crystal & space group & system & method & remark & result \\
\hline
HfWO4 & I-4m2 & - & RPBE+U & - & density of states within about 0.2 eV of the Fermi level 0.428 states/eV per atom \\
B2 YAg & - & - & PBEsol+SOC & - & density of states within about 0.2 eV of the Fermi level 0.654 states/eV per atom; mean Fermi velocity 5.362 10⁵ m/s \\
Pd2SrAs2 & I4/mmm, tetragonal & - & PBE & doubtful: the k-mesh, or the interpolation on it, may be too coarse & density of states within about 0.2 eV of the Fermi level 0.392 states/eV per atom \\
tin(II) telluride & Cmcm, orthorhombic & - & PBE & doubtful & density of states within about 0.2 eV of the Fermi level 0.029 states/eV per atom \\
titanium monosilicide & Cmmm, orthorhombic & +1.5% biaxial strain in the (010) plane & r2SCAN & - & density of states within about 0.2 eV of the Fermi level 0.485 states/eV per atom \\
MnCo3 & Pm-3m & - & WC & not the ground state; doubtful & density of states within about 0.2 eV of the Fermi level 1.928 states/eV per atom; mean Fermi velocity 2.206 10⁵ m/s \\
indium monotelluride & Fm-3m, cubic & at 2 GPa & PBEsol & - & density of states within about 0.2 eV of the Fermi level 0.426 states/eV per atom; mean Fermi velocity 10.84 10⁵ m/s \\
NbTa2HfC4 & Cm, monoclinic & - & LDA & - & density of states within about 0.2 eV of the Fermi level 0.308 states/eV per atom \\